Computed values

Q: What does SCAN0 give for K2Mg2Si2O7 in P-31m (at 1.5 GPa)?
A: The computed band gap E_g is 8.34 eV.

Task: estimate the r2SCAN+D3(BJ)-ATM result for SrSnF6 in P312 (applied [11-20]–[1-100] shear of +1.8%).
Answer: computed band gap E_g 6.61 eV

Q: What does WC give for CdAg2TiS4 in I-4?
A: The computed band gap E_g is 1.00 eV.

Q: What does HSE06 hybrid DFT give for YSc2In2N5 in Cm?
A: The computed band gap E_g is 2.29 eV.

Q: What does PBE0 give for TiSiO4 in Cmmm (P = 20 GPa)?
A: The computed band gap E_g is 3.48 eV.

Q: What does DFT (PBEsol) give for AlB2N3 in P3m1 (P = 3 GPa)?
A: The computed band gap E_g is 2.81 eV.

Q: What does HSE06 hybrid DFT give for NaLi2AcP2 in P-3m1?
A: The computed band gap E_g is 1.46 eV.

Task: estimate the r2SCAN+D3(BJ) result for TiMo3S6Te2 in P3m1 ((0001) in-plane biaxial strain of +3%, no out-of-plane cell relaxation).
Answer: computed band gap E_g 0.00 eV